Computed values

Formula, Symmetry, Case, Theory, Remark, Lowest optical phonon at the zone centre (negative if imaginary) [cm⁻¹]
PtP2, No. 15, -, DFT-PBE, -, 99.23
tetragonal PtS, -, -, GFN1-xTB (tight binding), doubtful: it relaxed to a cell whose proportions differ from the given one's by over 8%, 75.97
Pb3Se2Te, No. 164, (0001) plane strained biaxially by +1.5%, DFT-PBEsol, -, 34.57
Sr3ZrTi2O9, No. 164, -, MACE-MPA-0+D3(BJ) (machine-learned potential), -, -60.58
B2 RuAl, -, (111) plane strained biaxially by +0.5%, DFT-PBE, -, 302.4
LaTiO2Se, P4/mmm, -, DFT-PBE, -, -156.5
Mn2NCl, No. 156, -, PET-OMat-S (machine-learned potential), -, 73.77
ordered Ge0.375Si0.625, No. 35, under an applied pressure of 6 GPa, DFT-r2SCAN, -, 88.58
Y3GaN4, R-3m, -, MACE-MPA-0 (machine-learned potential), -, 63.38
ordered Cd0.25Zn0.75S0.75Se0.25, No. 156, (0001) plane strained biaxially by +3%, PET-OMat-S (machine-learned potential), -, 42.45
Y2PCl3, No. 123, -, DFT-PBEsol, -, 34.53
hcp Ru, P63/mmc, "+2% biaxial strain in the (0001) plane, other dimensions held", EAM (force field), -, 190.1
Sr3Ru2SnO9, No. 123, -, MACE-MPA-0 (machine-learned potential), -, 52.86
rock-salt TaC, No. 225, (001) plane strained biaxially by -1.6%, PET-OMAD-S (machine-learned potential), -, 534.1
HfMo3N4, No. 164, -, PET-MAD-S 1.6 (machine-learned potential), -, 105.8
Cd3GaC, No. 221, -, DFT-r2SCAN, -, -32.71
TaCoCu, No. 63, -, PET-OMat-S (machine-learned potential), -, -31.50
Pb3Si, No. 156, -, PBE+D3, -, 11.93
ordered Sc0.5Al0.5N, No. 123, -, DFT-r2SCAN, -, 157.4
ordered CdS0.5Te0.5, No. 115, -, DFT-PBE, -, 43.16
CdZnTe2, P3m1, "+3% biaxial strain in the (0001) plane, other dimensions held", PET-OMAD-S (machine-learned potential), -, 36.77
WZ InAs, -, -, r2SCAN+D3(BJ)-ATM, -, 41.12
Pb3Si3WO12, R3, -, CHGNet 0.3.0 (machine-learned potential), -, 34.48
ThGa2, No. 191, (0001) plane strained biaxially by -0.75%, DFT-r2SCAN, -, 29.24